Crystal; System; Theory; Remark; Segregation energy E_seg (zero: solute substituting in bulk TiSi₂, negative: bound) [eV]
Ru substituting for Si at the coincidence interface of C54 TiSi2(001) with two sheets of graphene; substituting on the most compressed Si site, one solute atom per 0.59 nm², matched at 1:4 surface cells, rotated by 0.1°, graphene strained by -2.8% and -3.4%, with a the shortest axis and c the longest; r2SCAN+rVV10; "not checked against measurements; an idealized interface, with no sites tried inside the graphene"; -0.87